Calculated properties

bulk SiGe (F-43m) in which Mg substitutes for 6.25% of the Ge (N_Mg = 1.5×10²¹ cm⁻³), chemically ordered alloy, periodic neutral impurities, r2SCAN lattice of the undoped host, spin-orbit coupling neglected; HSE06 on r²SCAN geometries (remark: not checked against measurements; unreliable, as the coarse k-mesh may polarize the carriers falsely; its carriers are neither clearly free nor bound); CB edge exchange splitting (minority spin minus majority spin): 0.047 eV